First-principles data

cleavage of the Si–N bond of the silicon nitride cluster model Si(NH₂)₃-NHSiH₃ by HCl in aqueous solution, 3 extra waters included explicitly, relative to the preassociated etchant at 1 M, direct path without adduct, other than the lowest found / r2SCAN-D4/SMD//B3LYP-D4 (remark: this method missed its lab check; ωB97M-V's Si-N barriers are far below those from measured etch rates) / maximum Gibbs energy rise from the reactants or any minimum to a later transition state at 25 °C 141.6 kJ/mol